Calculated properties

1. intermetallic LaNiRhAl2 (P4/nmm): r²SCAN imaginary part of the interband dielectric function at 3 eV 9.6, imaginary part of the interband dielectric function at 5 eV 6.4